First-principles data

| Compound | Symmetry | System | Method | Remark | Result |
|---|---|---|---|---|---|
| α-Al₂O₃ | R3̄c | Oᵢ-Oᵢ, lowest formation energy configuration for each q | r²SCAN | not checked against measurements | relaxation volume ΔV_rel of the +1 charge state, Fermi energy at the valence band edge 20.2 Å³; relaxation volume ΔV_rel of the +1 charge state, Fermi energy at the conduction band edge 28.2 Å³ |
| an isolated pair of neutral Xe and La atoms | - | lowest electronic state found, relative to the separate atoms | scalar-relativistic LDA | not checked against measurements | two-body interaction energy at 0.35 Å separation 10713.7 eV; two-body interaction energy at 0.4 Å separation 7390.0 eV; two-body interaction energy at 0.45 Å separation 5275.4 eV; two-body interaction energy at 0.5 Å separation 3798.4 eV; two-body interaction energy at 0.6 Å separation 2073.7 eV; two-body interaction energy at 0.7 Å separation 1259.3 eV |
| O vacancy in amorphous In–Zn–O with a cation ratio In:Zn of 2:1 | - | 168-atom cell, configuration 5 | DD-PBE0 + transition-state theory with r2SCAN prefactors | a learned potential made the glass; not checked against measurements; corrected for the glass's own relaxation | effective activation energy of defect diffusion, charge state +2, 100 to 400 °C 1.07 eV; lg(D_0 / cm² s⁻¹), charge state +2, Arrhenius fit over 100–400 °C -0.3 |
| one Au atom on suspended single-layer h-BN with a 21.8° tilt GB made of 5-7 rings, N-N bonded | - | at the site where it settles coming from above | r2SCAN+rVV10 | - | Bader charge of Au -0.12 e; μ_Au (Hirshfeld) 0.80 Bohr magnetons; total spin moment of the cell 1 Bohr magnetons; nearest-neighbour Au–N distance 2.37 Å |
| InGaZnO₄ (amorphous, low density, 5.24 g/cm³) | - | Ga atom (bonded to 4 O; 3.68 Å from the defect) at interstitial H (charge -1; as H on metal; nearest metals Zn at 1.6 Å, Zn at 1.8 Å, Zn at 3.3 Å, Ga at 3.4 Å and Ga at 3.7 Å) | r²SCAN | such values missed their lab check; a learned potential made the glass; usually not the lowest form at this charge | ⁷¹Ga quadrupole coupling constant (C_Q) -10.3 MHz; η_Q 0.66 |
| the aqueous oxidation of the Si-Ge bond of SiH2F-GeH3 (a cluster model of SiGe) by HO2⁻ | - | 3 further explicit waters, etchant at 1 mol/L, multistep oxidation | r2SCAN-D4/SMD//B3LYP-D4 | this method missed its lab check; no saddle was found, so a constrained structure stands in for it; in ωB97M-V/SMD it lies below a neighboring minimum, so is no barrier from that side | first transition-state free energy referenced to the reactants at infinite separation (silicon–oxygen bond formation, 25 °C) 15.4 kJ/mol |
| 180° polarization domain wall on (112̄0) in wurtzite-structure Al₀.₇₅₀Gd₀.₂₅₀N | - | armchair inversion domain wall, one random 240-site supercell | r2SCAN on r2SCAN+rVV10 geometries | not checked against measurements | DW energy 233 mJ/m²; mean energy barrier for one-step propagation of a planar domain wall 182 mJ/m² |
| AlH₂Br on Al-terminated gamma-TiAl(110) | - | - | detailed balance with unit sticking on rev-vdW-DF2 | this method missed its lab check on binding energies; a bond is so stretched that an adsorbate may be little more than its pieces | base-10 logarithm of the desorption rate constant in s⁻¹ at 200 °C -5.1; base-10 logarithm of the desorption rate constant in s⁻¹ at 300 °C -1.2; base-10 logarithm of the desorption rate constant in s⁻¹ at 400 °C 1.5 |
| Al₃V | I4/mmm | paired Al and V vacancies, Al3Ti-type structure | PBEsol + transition-state theory with r2SCAN vibrations | the same calculation in r2SCAN missed its lab check on diffusion in compounds; a lower path may exist; uses lower magnetic states in which it wasn't relaxed | log₁₀(D_d / cm² s⁻¹) of the defect itself at 300 °C, perpendicular to the c axis -19.7 |
| PtAl2 | Fm-3m | jump of one host Al atom into a neighboring Al vacancy, 2.95 Å jump with fractional vector 0, 0, 0.5 | r2SCAN + a wind-force scattering model | this method missed its lab check; its sign is often wrong in transition metals | wind effective valence times resistivity, K, with the current parallel to the atomic jump (negative sign for a wind force along the electron flow) -42 uOhm cm |
| gas-phase reaction Co(CO)4 → Co(CO)3 + CO | - | - | ωB97M(2)//PBE0-D3(BJ) | this method missed its lab check; far from the other functionals | bond strength as the dissociation enthalpy at T = 298 K 194.0 kJ/mol |
| clean Pt(111) surface | - | reaction AcOH → C2H3O2* + H* (by C-H scission; AcOH = acetic acid), in-plane cell area 1.07 nm² | rev-vdW-DF2//r2SCAN+rVV10 | not checked against measurements; its electronic state is in doubt | energy change from isolated reactants to adsorbed products, surface annealed -0.57 eV |